With BEEF-vdW on rescaled rev-vdW-DF2 geometries, we obtain for N diffusion into the stepped Mo(321) surface (the most weakly bound atom of an adsorbed layer of 5.4 N atoms/nm² (3 per cell), with the others left on the surface, from its most stable site up to 2.15 Å deep to that 2.15 to 4.3 Å deep) (remark: not checked against measurements) a zero-point-exclusive overall barrier height of 1.57 eV.

Calculations on outward diffusion of O at the Ru(10-11) surface (1.5 O atoms/nm², from its most stable site 2.15 to 4.3 Å deep to that up to 2.15 Å deep) with r2SCAN+rVV10 on rescaled rev-vdW-DF2 geometries (remark: the same calculation in rev-vdW-DF2 missed its lab check) yield a zero-point-exclusive overall barrier height of 1.44 eV.

With HSE06-D3(BJ)//r2SCAN+rVV10, we obtain for the reaction O-H* + Zr(NEt2)4 → O-Zr(NEt2)3* + HNEt2 (first ligand exchange) on hydroxylated m-ZrO<sub>2</sub>(-111) with 4.5 bridging OH per nm² (1.33 nm² cell) (remark: r2SCAN+rVV10 missed its lab check on barriers; a barrierless path may exist; includes a rearrangement after desorption) an overall ΔE‡ including the desorption step (greatest rise from any state to any that follows it) of 0.20 eV.

With rev-vdW-DF2, we obtain for inward diffusion of H on Si/Ti-terminated TiSi<sub>2</sub> (C54) (131) (axes a < b < c, the most weakly bound atom of an adsorbed layer of 9.5 H atoms/nm² (7 per cell), with the others left on the surface, from its most stable site on the surface to that up to 2.15 Å deep) (remark: not checked against measurements) a zero-point-exclusive overall barrier height of 0.91 eV, a zero-point vibrational energy (ZPVE) correction to the barrier height of -0.03 eV and a frequency prefactor evaluated at 300 °C of 8.6e+12 s⁻¹.

With r2SCAN+rVV10, we obtain for the reaction Hf-N-H* + Si2Cl6 → Hf-N-Si(SiCl3)Cl2* + HCl (next cycle's ligand exchange; following N-H* + HfCl4 → N-HfCl3* + HCl and then N-HfCl3* + NH3 → N-HfCl2(NH2)* + HCl and then N-HfCl2(NH2)* + NH3 → N-HfCl(NH2)2* + HCl and then N-HfCl(NH2)2* + NH3 → N-Hf(NH2)3* + HCl; the grafted Hf is bonded to one N and two NH2 of the surface; SiCl3 = trichlorosilyl) on β-Si3N4(0001) with 6.0 NH2 and 6.0 NH per nm² (1.50 nm² cell) (remark: this method missed its lab check on barriers; a higher saddle may lie on the way; a lower path may exist; the path ends above the lowest product, and the step's own rise may be far lower) an E<sub>a</sub>,overall incl. desorption (largest energy increase from any state to a later one) of 1.22 eV.

Calculations on outward hopping of O atoms at the RhAl(110) surface with Al/Rh termination (1.3 O atoms/nm², from its most stable site 2.15 to 4.3 Å deep to that up to 2.15 Å deep) with rev-vdW-DF2 (remark: not checked against measurements) yield a zero-point-exclusive overall barrier height of 0.27 eV, a zero-point vibrational energy (ZPVE) correction to the barrier height of -0.03 eV and a frequency prefactor evaluated at 300 °C of 1e+13 s⁻¹.

Calculations on the etch step *In + *OH + HBr(g) → *In-Br + H2O(g) (HBr turning OH into H2O) on hydroxylated bixbyite In2O3(111), with 3.4 bridging OH per nm² (1.78 nm² cell) with r2SCAN+rVV10 (remark: not checked against measurements; a better way to the gas may need less; no saddle was found) yield an effective activation energy E<sub>a</sub>,eff (largest rise from any state to any subsequent state, desorption included) of 1.05 eV.

With HSE06-D3(BJ)//r2SCAN+rVV10, we obtain for the etch step *OH + *OH → *O + H2O(g) (H2O forming from OH and a neighbouring OH; once the site has reacted with 2 HF) on bare monoclinic HfO2(-111) (1.31 nm² cell) (remark: not checked against measurements; a better way to the gas may need less; a higher saddle may lie on the way; other bonds change too; the initial surface may have a lower form; the reference surface relaxed to a lower form; the saddle covers only a later part of the step) an E<sub>a</sub>,overall (largest rise from any state to a later one, incl. desorption) of 3.07 eV.

With BEEF-vdW on rescaled rev-vdW-DF2 geometries, we obtain for outward diffusion of C at the ferromagnetic Ni(111) surface (2.1 C atoms/nm², from its most stable site 2.15 to 4.3 Å deep to that up to 2.15 Å deep) (remark: the same calculation in rev-vdW-DF2 missed its lab check) a zero-point-exclusive overall barrier height of 1.81 eV.

With rev-vdW-DF2//r2SCAN+rVV10, we obtain for the etch step (*O)3Si(CH3) + HF(g) + H2O(g) → (*O)2SiF(CH3) + *OH + H2O(g) (HF breaking the Si-O back bond, with H2O as the proton's relay) on α-cristobalite SiO<sub>2</sub>(101) surface with 4.9 Si-CH<sub>3</sub> groups per nm² (1.63 nm² cell) (remark: r2SCAN+rVV10 missed its lab check on barriers; a better way to the gas may need less) an effective activation energy E<sub>a</sub>,eff (largest rise from any state to any subsequent state, desorption included) of 1.49 eV.

With rev-vdW-DF2//r2SCAN+rVV10, we obtain for the ligand transfer F* + Al(CH3)3 → CH3* + AlF(CH3)2, which hands CH3 to a top Hf atom (originally bonded to 6 F; already with 2 CH3 in place of as many F) on HfF4(100) (1.52 nm² cell) (remark: r2SCAN+rVV10 missed its lab check on barriers; a higher saddle may lie on the way; a lower path may exist; the barrier may be largely the molecule's release from another site; the ligand ends on another atom; the product has a lower form; the saddle covers only part of the step; the saddle may be that of another motion) an E<sub>a</sub>,overall (largest rise from any state to a later one, incl. desorption) of 2.26 eV.

Calculations on inward diffusion of P at the Ni/Si-terminated NiSi(111) surface (axes b < a < c, 1.3 P atoms/nm², from its most stable site on the surface to that up to 2.15 Å deep) with BEEF-vdW on rescaled rev-vdW-DF2 geometries (remark: not checked against measurements; the saddle leads to a state with a displaced host atom) yield a zero-point-exclusive overall barrier height of 3.27 eV.